a Ta3W/a-HfSiO4 gate stack was studied in r²SCAN (remark: a learned potential made the glass), where its vacuum work function of the electrode cleaved from the insulator equals 3.90 eV and its unrelaxed work of adhesion equals 2.20 J/m2.
Within r²SCAN+rVV10, a film of tetragonal AlInAs2(001) [zincblende (100)] on tetragonal Cu2WS4(001) is found to have a work per unit area to separate the interface into two free surfaces of 0.287 J/m2, a shortest interfacial contact distance of 2.93 Å and an interface dipole barrier of 0.154 eV.
Within r²SCAN+rVV10, a film of hexagonal Re(0001) on tetragonal Sr2TiO4(001), coincidence cell 2 is found to have a shortest interfacial contact distance of 1.87 Å and an interface dipole barrier of 3.66 eV.
the a-Al0.5Ta0.5O1.45N0.36/4H-SiC interface was studied in r²SCAN with hybrid band edges (remark: a learned potential made the glass; this method failed a lab check: barrier for electrons), where its conduction band step from the semiconductor to the insulator equals 0.0110 eV.
the Y2Zn5Si(130) surface (Cmcm) was studied in r²SCAN, where its surface energy γ equals 1.43 J/m2.
CoAl(110)/Sc2O3(110) was studied in r²SCAN+rVV10 with HSE06 band edges, where its electron Schottky barrier equals 1.83 eV.
Within r²SCAN+rVV10 with HSE06 band edges, P-421m BaS3(001) on C2/c SrSiO3(10-1) is found to have a valence band step from the substrate to the film of 3.08 eV and a conduction band step from the substrate to the film of -0.927 eV.
Cd4Te2SeS (I-42m) was studied in HSE06 with spin-orbit coupling where it matters, at 300 K, where its density of states effective mass of holes calculated with the HSE06 hybrid functional equals 0.41 m₀.